DFT results

Task: estimate the GGA-PBEsol result for TeTiO₄ (space group Cmmm).
Answer: reciprocal of the direction-averaged inverse hole effective mass 1.583 mₑ

Q: What does GGA-PBEsol give for MgNd (space group P4/mmm) (+2% isotropic strain within the (001) plane)?
A: The net magnetic moment μ is 0.00 Bohr magnetons per atom.

Q: What does PET-MAD-S 1.6+D3(BJ) (machine-learned potential) give for CuAlTe2 (space group P3m1) (+0.5% biaxial strain in the (0001) plane)?
A: The cell volume per atom is 27.3 Å^3/atom.

Task: estimate the GGA-PBE result for Ru₂Co₂CuAl₃ (space group P2/m) (+1.5% isotropic strain within the (001) plane).
Answer: a 5.908 Å, b 2.997 Å, unit cell dimension c 6.444 Å, calculated density 7.575 g/cm³, ⟨d_NN⟩ 2.523 Å and shortest Co–neighbor distance in the first coordination shell 2.506 Å

Task: estimate the PET-OMat-S (machine-learned potential) result for potassium tetrafluoropalladate(II) (K₂PdF₄) (space group I4/mmm) (ε_biax = -3% in the (001) plane, all other strains zero).
Answer: E_strain 11.20 meV per atom and avg. in-plane stress (+ = tension) -3.654 GPa

Q: What does GGA-PBEsol give for CuCo₂CrO₄ (space group C2/m) (ε_biax = +1% in the (001) plane, all other strains zero)?
A: The DOS within ~0.2 eV of E_F is 0.249 states/eV per atom, the spin polarisation near the Fermi level is 12.86 %, the maximum site-projected spin moment is 3.329 Bohr magnetons, the E_strain is 2.990 meV per atom and the avg. in-plane stress (+ = tension) is 5.095 GPa.

Q: What does optB88-vdW give for cadmoselite (cadmium selenide) (uniaxial [0001] strain of -1.5%)?
A: The calculated bandgap is 0.57 eV.
Experiment gives unstrained CdSe (hexagonal, P63mc) a band gap of 1.75 eV.

Q: What does r²SCAN give for bcc Fe (space group Im-3m)?
A: The Debye characteristic temperature from elastic data is 422.2 K.
Measurements on it find a Debye temperature of 467 K (α, bcc).

Task: estimate the MACE-MPA-0 (machine-learned potential) result for ZrSnS₄ (space group C2/m) (remark: doubtful: it includes the strain energy of another functional's geometry).
Answer: ΔH_f -0.90 eV per atom

Q: What does GGA-PBE give for K2TaNbO6 (space group R3m)?
A: The cell volume per atom is 13.2 Å^3/atom.

Q: What does GGA-PBE give for TaNb3N4 (space group C2) (remark: doubtful)?
A: The reciprocal of the direction-averaged inverse hole effective mass is 0.803 mₑ.

Q: What does PET-OMat-S (machine-learned potential) give for ordered Ta₀.₅Nb₀.₅N (space group P-6m2)?
A: The cell volume per atom is 10.8 Å^3/atom.

Task: estimate the MACE-MPA-0 (machine-learned potential) result for Sr₃Ta₂SnO₉ (space group P4/mmm).
Answer: softest optical mode frequency at q = 0 (negative if unstable) 31.63 cm-1

Task: estimate the PET-OMat-S (machine-learned potential) result for Co₃Ni₂Si₁₀ (space group R-3m).
Answer: cell volume per atom 12.9 Å^3/atom

Q: What does GFN1-xTB (tight binding) give for HfSi₃C₄ (space group P3m1)?
A: The G_H is 42.22 GPa, the aggregate Young's modulus Y (VRH) is 116.6 GPa, the stiffness matrix element C11 is 310.8 GPa, the stiffness matrix element C12 is 101.3 GPa and the stiffness matrix element C13 is 80.34 GPa.

Task: estimate the LDA result for Cs₂SnBrClI₄ (space group I4mm) (-1.5% isotropic strain within the (001) plane).
Answer: cell volume per atom 35.2 Å^3/atom